Computed values

formula & space group & case & functional & remark & result \\
\hline
Fe$_4$Co$_3$Ni & Cmmm, No. 65 & -1.5% biaxial strain in the (001) plane & MEAM (force field) & - & E$_{strain}$ 7.120 meV per atom; mean in-plane stress σ$_∥$ (positive = tensile) -6.765 GPa \\
cubic CsPbF$_3$ & Pm$\bar{3}$m, No. 221 & +0.75% biaxial strain in the (001) plane & PET-OMAD-S (machine-learned potential) & - & E$_{strain}$ 0.756 meV per atom; mean in-plane stress σ$_∥$ (positive = tensile) 0.713 GPa \\
hcp Lu & - & -0.75% uniaxial strain along [0001] & DFT-PBE & doubtful & E$_{strain}$ 0.659 meV per atom \\
YSc$_2$InN$_4$ & I$\bar{4}$m2, No. 119 & +1.5% biaxial strain in the (001) plane & optB88-vdW & - & E$_{strain}$ 5.800 meV per atom; mean in-plane stress σ$_∥$ (positive = tensile) 4.673 GPa \\
GaAl$_3$O$_6$ & Cm, No. 8 & -1.5% biaxial strain in the (001) plane & PET-MAD-S 1.6 (machine-learned potential) & - & E$_{strain}$ 5.582 meV per atom; mean in-plane stress σ$_∥$ (positive = tensile) -6.231 GPa \\
Ga$_2$Al$_2$P$_3$As & Pm, No. 6 & +3.6% uniaxial strain along [100] & GFN1-xTB (tight binding) & - & E$_{strain}$ 8.258 meV per atom; uniaxial stress σ (positive in tension) 3.363 GPa \\
Sn4Ge2Se3Te3 & P3m1 & +2.25% shear strain between [0001] and [11-20] & DFT-PBEsol & - & E$_{strain}$ 1.525 meV per atom; shear stress component 0.841 GPa \\
PtPdSe$_3$S & P2$_1$, No. 4 & -3% uniaxial strain along [010] & rev-vdW-DF2 & - & E$_{strain}$ 7.336 meV per atom; uniaxial stress σ (positive in tension) -3.466 GPa \\